Calculated properties

amorphous Ga-Zn-O with Ga:Zn = 1:5, Zn atom (bonded to 4 O and 1 H; to 4 O without the defect; 1.77 Å from the defect) at an O vacancy holding one H (charge -1; as H on metal; the missing O was bonded to 2 Ga and 1 Zn; nearest metals Ga at 1.7 Å, Zn at 1.8 Å, Ga at 2.5 Å, Zn at 3.1 Å and Zn at 3.3 Å)
functional: r2SCAN
remark: not checked against measurements; a learned potential made the glass; metals trap two of the electrons, and in HSE06 such forms are almost never as stable as charge +1; without the cell's charged background, about 0.2 eV higher per unit of positive charge; with the core hole its sign may differ
ΔEB(Zn 1s, initial state) with respect to the pristine-film Zn average: 0.08 eV
ΔEB(Zn 1s, initial state) with respect to the same site in the defect-free cell: 0.23 eV

amorphous InGaZnO4 (cooled at 270 K/ps), Zn atom (bonded to 4 O and 1 H; to 4 O without the defect; 1.99 Å from the defect) at interstitial H (charge -1; as H on metal; nearest metals In at 1.8 Å, Zn at 2.0 Å, Zn at 2.5 Å, Ga at 3.2 Å and Zn at 3.2 Å)
functional: r2SCAN
remark: not checked against measurements; a learned potential made the glass; usually not the lowest form at this charge; includes a lasting rearrangement of the glass; without the cell's charged background, about 0.2 eV higher per unit of positive charge; with the core hole its sign may differ
ΔEB(Zn 1s, initial state) with respect to the pristine-film Zn average: -0.06 eV
ΔEB(Zn 1s, initial state) with respect to the same site in the defect-free cell: -0.04 eV

amorphous In-Zn-O with In:Zn = 1:5, Zn atom (neighbours O at 1.90, 1.91 and 1.93 Å; nearest metal Zn at 3.09 Å; 2.34 Å from the defect) at an O vacancy (charge +2; the missing O was bonded to 4 Zn; nearest metals Zn at 1.9 Å, Zn at 2.3 Å, Zn at 2.3 Å, Zn at 2.6 Å and Zn at 3.1 Å)
functional: r2SCAN
remark: not checked against measurements; a learned potential made the glass; without the cell's charged background, about 0.2 eV higher per unit of positive charge; with the core hole its sign may differ
ΔEB(Zn 1s, initial state) with respect to the pristine-film Zn average: 0.72 eV
ΔEB(Zn 1s, initial state) with respect to the same site in the defect-free cell: 0.94 eV

amorphous In-Zn oxide (In:Zn = 1:3), Zn atom (neighbours O at 1.93, 2.04, 2.12 and 2.15 Å; H at 1.77 Å; nearest metal Zn at 2.66 Å; 1.77 Å from the defect) at interstitial H (charge -1; as H on metal; nearest metals Zn at 1.8 Å, Zn at 1.9 Å, In at 2.1 Å, Zn at 2.9 Å and Zn at 3.0 Å)
functional: r2SCAN
remark: not checked against measurements; a learned potential made the glass; usually not the lowest form at this charge; without the cell's charged background, about 0.2 eV higher per unit of positive charge; with the core hole its sign may differ
ΔEB(Zn 1s, initial state) with respect to the pristine-film Zn average: 0.16 eV
ΔEB(Zn 1s, initial state) with respect to the same site in the defect-free cell: 0.07 eV

amorphous In-Zn-O with In:Zn = 1:1, Zn atom (bonded to 4 O; 2.74 Å from the defect) at interstitial H (charge -1; as H on metal; nearest metals In at 1.8 Å, Zn at 2.3 Å, Zn at 2.7 Å, Zn at 2.9 Å and Zn at 3.0 Å)
functional: r2SCAN
remark: not checked against measurements; a learned potential made the glass; usually not the lowest form at this charge; includes a lasting rearrangement of the glass; without the cell's charged background, about 0.2 eV higher per unit of positive charge; with the core hole its sign may differ
ΔEB(Zn 1s, initial state) with respect to the pristine-film Zn average: -0.28 eV
ΔEB(Zn 1s, initial state) with respect to the same site in the defect-free cell: 0.21 eV

amorphous In-Ga-Zn-O (In:Ga:Zn = 5:1:3), Zn atom (bonded to 4 O; 3.95 Å from the defect) at an O vacancy (charge +2; the missing O was bonded to 4 In; nearest metals In at 2.2 Å, In at 2.4 Å, In at 2.4 Å, In at 2.4 Å and Zn at 3.6 Å)
functional: r2SCAN
remark: not checked against measurements; a learned potential made the glass; without the cell's charged background, about 0.2 eV higher per unit of positive charge; with the core hole its sign may differ
ΔEB(Zn 1s, initial state) with respect to the pristine-film Zn average: 0.28 eV
ΔEB(Zn 1s, initial state) with respect to the same site in the defect-free cell: 0.30 eV

amorphous In-Ga-Zn-O (In:Ga:Zn = 3:1:2), Zn atom (bonded to 4 O; 3.37 Å from the defect) at interstitial H (charge -1; as H on metal; nearest metals Ga at 1.6 Å, Zn at 2.1 Å, In at 3.1 Å, Zn at 3.2 Å and In at 3.3 Å)
functional: r2SCAN
remark: not checked against measurements; a learned potential made the glass; usually not the lowest form at this charge; includes a lasting rearrangement of the glass; without the cell's charged background, about 0.2 eV higher per unit of positive charge; with the core hole its sign may differ
ΔEB(Zn 1s, initial state) with respect to the pristine-film Zn average: -0.38 eV
ΔEB(Zn 1s, initial state) with respect to the same site in the defect-free cell: 0.06 eV

amorphous In-Ga-Zn oxide (In:Ga:Zn = 2:1:3), Zn atom (neighbours O at 1.87, 1.89 and 1.90 Å; nearest metal Zn at 3.00 Å; 2.59 Å from the defect) at an O vacancy (charge +2; the missing O was bonded to 2 In, 1 Ga and 1 Zn; nearest metals In at 2.4 Å, In at 2.5 Å, Zn at 2.6 Å, Ga at 2.8 Å and Zn at 2.9 Å)
functional: r2SCAN
remark: not checked against measurements; a learned potential made the glass; without the cell's charged background, about 0.2 eV higher per unit of positive charge; with the core hole its sign may differ
ΔEB(Zn 1s, initial state) with respect to the pristine-film Zn average: 1.17 eV
ΔEB(Zn 1s, initial state) with respect to the same site in the defect-free cell: 0.77 eV

amorphous In-Ga-Zn-O (In:Ga:Zn = 5:1:6), Zn atom (bonded to 4 O; 3.58 Å from the defect) at an O vacancy holding one H (charge -1; as H on metal; the missing O was bonded to 1 In, 1 Ga and 2 Zn; nearest metals Zn at 2.0 Å, In at 2.1 Å, Zn at 2.3 Å, Ga at 2.4 Å and Zn at 2.9 Å)
functional: r2SCAN
remark: not checked against measurements; a learned potential made the glass; it may ionize in a larger cell; metals trap two of the electrons, and in HSE06 such forms are almost never as stable as charge +1; without the cell's charged background, about 0.2 eV higher per unit of positive charge; with the core hole its sign may differ
ΔEB(Zn 1s, initial state) with respect to the pristine-film Zn average: -0.04 eV
ΔEB(Zn 1s, initial state) with respect to the same site in the defect-free cell: 0.28 eV

amorphous In-Ga-Zn-O (In:Ga:Zn = 1:3:6), Zn atom (bonded to 4 O; 3.46 Å from the defect) at an O vacancy holding two H (charge 0; as two H on metals; the missing O was bonded to 1 In, 1 Ga and 1 Zn; nearest metals Ga at 2.2 Å, Zn at 2.2 Å, In at 2.3 Å, Zn at 3.3 Å and Zn at 3.5 Å)
functional: r2SCAN
remark: not checked against measurements; a learned potential made the glass; with the core hole its sign may differ
ΔEB(Zn 1s, initial state) with respect to the pristine-film Zn average: 0.11 eV
ΔEB(Zn 1s, initial state) with respect to the same site in the defect-free cell: 0.07 eV

amorphous In-Ga-Zn-O (In:Ga:Zn = 4:2:3), Zn atom (neighbours O at 1.92, 1.97 and 2.04 Å; H at 1.74 Å; nearest metal Zn at 3.02 Å; 1.74 Å from the defect) at an O vacancy holding one H (charge -1; as H on metal; the missing O was bonded to 2 In and 2 Zn; nearest metals Zn at 1.8 Å, Zn at 1.9 Å, In at 2.1 Å, In at 2.5 Å and Zn at 3.6 Å)
functional: r2SCAN
remark: not checked against measurements; a learned potential made the glass; it may ionize in a larger cell; metals trap two of the electrons, and in HSE06 such forms are almost never as stable as charge +1; without the cell's charged background, about 0.2 eV higher per unit of positive charge; with the core hole its sign may differ
ΔEB(Zn 1s, initial state) with respect to the pristine-film Zn average: 0.43 eV
ΔEB(Zn 1s, initial state) with respect to the same site in the defect-free cell: 0.87 eV

amorphous In-Ga-Zn-O (In:Ga:Zn = 1:3:2), Zn atom (bonded to 4 O; 3.96 Å from the defect) at an O vacancy (charge 0; the missing O was bonded to 1 In, 1 Ga and 2 Zn; nearest metals Ga at 1.4 Å, Zn at 1.4 Å, In at 2.5 Å, Zn at 2.7 Å and Zn at 3.4 Å)
functional: r2SCAN
remark: not checked against measurements; a learned potential made the glass; with the core hole its sign may differ
ΔEB(Zn 1s, initial state) with respect to the pristine-film Zn average: 0.18 eV
ΔEB(Zn 1s, initial state) with respect to the same site in the defect-free cell: 0.04 eV

amorphous In-Ga-Zn-O (In:Ga:Zn = 2:1:2), Zn atom (bonded to 4 O; 3.40 Å from the defect) at interstitial H (charge -1; as H on metal; nearest metals Zn at 1.7 Å, Zn at 1.7 Å, In at 2.7 Å, In at 3.2 Å and Zn at 3.4 Å)
functional: r2SCAN
remark: not checked against measurements; a learned potential made the glass; usually not the lowest form at this charge; without the cell's charged background, about 0.2 eV higher per unit of positive charge; with the core hole its sign may differ
ΔEB(Zn 1s, initial state) with respect to the pristine-film Zn average: -0.14 eV
ΔEB(Zn 1s, initial state) with respect to the same site in the defect-free cell: 0.01 eV

amorphous In-Ga-Zn-O (In:Ga:Zn = 1:1:2), Zn atom (bonded to 5 O; 3.27 Å from the defect) at an O vacancy holding one H (charge -1; as H on metal; the missing O was bonded to 2 Ga and 1 Zn; nearest metals In at 1.8 Å, Zn at 2.1 Å, Ga at 2.7 Å, In at 3.0 Å and Ga at 3.1 Å)
functional: r2SCAN
remark: not checked against measurements; a learned potential made the glass; it may ionize in a larger cell; metals trap two of the electrons, and in HSE06 such forms are almost never as stable as charge +1; without the cell's charged background, about 0.2 eV higher per unit of positive charge; with the core hole its sign may differ
ΔEB(Zn 1s, initial state) with respect to the pristine-film Zn average: -0.12 eV
ΔEB(Zn 1s, initial state) with respect to the same site in the defect-free cell: 0.11 eV

amorphous In-Ga-Zn-O (In:Ga:Zn = 1:1:4), Zn atom (bonded to 4 O; 2.68 Å from the defect) at an O vacancy holding two H (charge 0; as two H on metals; the missing O was bonded to 2 Ga and 1 Zn; nearest metals Zn at 1.9 Å, Ga at 1.9 Å, Ga at 2.1 Å, Ga at 3.0 Å and Ga at 3.1 Å)
functional: r2SCAN
remark: not checked against measurements; a learned potential made the glass; includes a lasting rearrangement of the glass; with the core hole its sign may differ
ΔEB(Zn 1s, initial state) with respect to the pristine-film Zn average: 0.28 eV
ΔEB(Zn 1s, initial state) with respect to the same site in the defect-free cell: 0.00 eV

amorphous In-Ga-Zn-O (In:Ga:Zn = 2:2:1), Zn atom (bonded to 5 O; 2.95 Å from the defect) at interstitial H (charge -1; as a hydroxyl; nearest metals Zn at 2.5 Å, In at 2.7 Å, In at 2.8 Å, Ga at 2.9 Å and Zn at 2.9 Å)
functional: r2SCAN
remark: not checked against measurements; a learned potential made the glass; it may ionize in a larger cell; metals trap two of the electrons, and in HSE06 such forms are almost never as stable as charge +1; includes a lasting rearrangement of the glass; without the cell's charged background, about 0.2 eV higher per unit of positive charge; with the core hole its sign may differ
ΔEB(Zn 1s, initial state) with respect to the pristine-film Zn average: 0.62 eV
ΔEB(Zn 1s, initial state) with respect to the same site in the defect-free cell: 0.64 eV

amorphous Ga-Zn-O with Ga:Zn = 1:2, Zn atom (bonded to 4 O and 1 H; to 4 O without the defect; 1.70 Å from the defect) at interstitial H (charge -1; as H on metal; nearest metals Zn at 1.6 Å, Zn at 1.7 Å, Zn at 2.9 Å, Ga at 3.0 Å and Zn at 3.2 Å)
functional: r2SCAN
remark: not checked against measurements; a learned potential made the glass; usually not the lowest form at this charge; without the cell's charged background, about 0.2 eV higher per unit of positive charge; with the core hole its sign may differ
ΔEB(Zn 1s, initial state) with respect to the pristine-film Zn average: 0.33 eV
ΔEB(Zn 1s, initial state) with respect to the same site in the defect-free cell: 0.12 eV

amorphous In-Ga-Zn oxide (In:Ga:Zn = 2:1:1), Zn atom (bonded to 4 O; 3.80 Å from the defect) at interstitial H (charge -1; as H on metal; nearest metals Zn at 1.7 Å, In at 2.0 Å, Ga at 2.7 Å, In at 3.2 Å and In at 3.3 Å)
functional: r2SCAN
remark: not checked against measurements; a learned potential made the glass; usually not the lowest form at this charge; without the cell's charged background, about 0.2 eV higher per unit of positive charge; with the core hole its sign may differ
ΔEB(Zn 1s, initial state) with respect to the pristine-film Zn average: 0.15 eV
ΔEB(Zn 1s, initial state) with respect to the same site in the defect-free cell: -0.04 eV

amorphous In-Ga-Zn-O (In:Ga:Zn = 3:2:1), Zn atom (bonded to 5 O; 3.52 Å from the defect) at an O vacancy holding one H (charge -1; as H on metal; the missing O was bonded to 2 In and 2 Ga; nearest metals Ga at 2.0 Å, In at 2.1 Å, In at 2.2 Å, Ga at 2.2 Å and In at 3.5 Å)
functional: r2SCAN
remark: not checked against measurements; a learned potential made the glass; metals trap two of the electrons, and in HSE06 such forms are almost never as stable as charge +1; without the cell's charged background, about 0.2 eV higher per unit of positive charge; with the core hole its sign may differ
ΔEB(Zn 1s, initial state) with respect to the pristine-film Zn average: 0.33 eV
ΔEB(Zn 1s, initial state) with respect to the same site in the defect-free cell: 0.02 eV